Simulation summary

At the HSE06 on r²SCAN geometries level, a Ga atom (with a share of the trapped electrons; neighbours O at 1.94, 1.94 and 2.08 Å; nearest metal Ga at 2.37 Å; 0.96 Å from the defect) at an O vacancy (charge 0; the missing O was bonded to 2 Ga and 1 Zn; nearest metals Ga at 1.0 Å, Ga at 2.0 Å, Zn at 2.4 Å, Zn at 3.1 Å and Zn at 3.6 Å) in amorphous indium gallium zinc oxide with an atomic ratio of In:Ga:Zn = 1:3:6 (remark: such values missed their lab check; a learned potential made the glass) shows a quadrupole coupling C_Q of ⁷¹Ga of 27.8 MHz and a field-gradient asymmetry η of 0.69.